Computed values

crystal & system & functional & remark & result \\
\hline
amorphous In-Ga-O with In:Ga = 3:1 & O atom (bonded to 1 In and 2 Ga; 2.90 Å from the defect) at an O vacancy holding one H (charge +1; as H on metal; the missing O was bonded to 2 In and 2 Ga; nearest metals Ga at 1.9 Å, In at 2.3 Å, Ga at 2.4 Å, In at 2.5 Å and Ga at 3.4 Å) & r²SCAN & not checked against measurements; a learned potential made the glass; the structure isn't a minimum in HSE06; includes a lasting rearrangement of the glass; without the cell's charged background, about 0.2 eV higher per unit of positive charge; with the core hole its sign may differ & initial-state O 1s core-level binding energy shift relative to the O average in the defect-free film 0.00 eV; initial-state contribution to the O 1s binding energy shift, referenced to the same atom with no defect present -0.09 eV \\
aqueous cleavage of the Ga-O bond of Ga(OH)2(H2O)-OZn(OH)(H2O)2 (a cluster model of an oxide of In, Ga, Zn or Sn, such as IGZO or ITO) by oxalic acid & 3 further explicit waters, etchant at 1 mol/L, a path on which the metal first binds the new group & LC-ωPBE-D3(BJ)/SMD//B3LYP-D4 & this method missed its lab check; the change with temperature is unreliable; the metal has fewer neighbors than in many solids, so may react far more easily than its film; the metal may hold too few waters; ωB97M-V's barriers on metals are below measured ones; forms with a further bridge, which can be much lower, were left out & log10(k$_{Eyring}$/s⁻¹) per bond at 80 °C with 1 mol/L etchant 4.7 \\